Computed values

Compound, Space group, Functional, Result
TiMnMgS4, "Imma, orthorhombic", DFT-r2SCAN, E_form -1.37 eV/atom
Tl2SrCaCl6, R3, r²SCAN+rVV10, n-type DOS effective mass 2.1 m_e; effective density of states in the conduction band at room temperature 7.4e+19 cm^-3; energy separation to the next conduction band 0.06 eV; m_h 4.6 m_e; hole DOS effective mass 6.0 m_e; 300 K effective density of valence-band states N_V 3.7e+20 cm^-3
PuMn2Ba2N6, "R-3m, rhombohedral", DFT-r2SCAN, unscreened plasma frequency 0.60 eV; root mean square (RMS) electron velocity on the Fermi surface 1.32 ×10⁵ m/s; ρ_0λ product 222 ×10⁻¹⁶ Ω m²; minimum unscreened plasma frequency 0.08 eV; largest principal plasma frequency 0.73 eV; product of bulk resistivity and mean free path (ρ_0λ) along the optimal axis 150 ×10⁻¹⁶ Ω m²
CaTi2O5, Cmcm, DFT-r2SCAN, linear pressure coefficient of E_g -4.7 meV/GPa; calculated bandgap volume deformation potential α_V 0.41 eV; calculated direct-gap volume deformation potential a_V 0.35 eV; bulk modulus 87.1 GPa